Calculations on aqueous [Au(NH3)3(H2O)]³⁺ (square planar, singlet) with ωB97M-V/SMD//B3LYP-D4 with no outer waters yield a lowest Wiberg bond order from Au to ammonia of 0.44, a highest Wiberg bond order from Au to ammonia of 0.53 and a Wiberg bond index for Au–O(aqua) of 0.31.